SCAN predicts that Sc4B7C (P6/mmm) (far pair) (remark: doubtful: it includes the strain energy of another functional's geometry) has an E$_{int}$ of the pair (< 0 for attraction) of -0.070 eV.
r2SCAN+D3(BJ) gives HfSnSe2Te2 (P3m1) a lattice parameter a of 3.911 Å and a lattice constant c of 13.04 Å.
DFT-PBEsol predicts that Cu$_{2}$La$_{4}$O(100) surface (#139) (film 4.9 angstroms in thickness) has a computed E$_{gap}$ of 0.00 eV.
MS-PBEl gives Ti$_{2}$Hf$_{2}$N$_{3}$ (#2) an electronic density of states near the Fermi level (within about 0.4 eV) of 0.416 states/eV per atom.
DFT-r2SCAN predicts that v$_\text{Zn}$[0] (site 2 of 2) in ordered Hg$_{0.6}$Zn$_{0.4}$Se (#8) (30-atom simulation cell, with respect to the elemental phases) (remark: doubtful) has a formation enthalpy of 3.08 eV.
DFT-HSE06 predicts that the (110) surface of V4Mo4Cr (I4/mmm) (6.4 Å film) has a WF of 4.75 eV.
DFT-r2SCAN predicts that a (10$\bar{1}$0)-oriented slab of Ag$_{6}$CaSr$_{2}$ (t$_{film}$ ≈ 7 Å, surface ∥ parent {11-20}_hex, Cd replacing the outermost Ag) has a WF of 3.47 eV.
DFT-r2SCAN predicts that MgCaSe$_{2}$ (#38) (remark: doubtful: the cell and its end members may not have kept one structure) has an E$_{mix}$ (ref. MgSe and CaSe, both P63mc) of 49.94 meV/atom.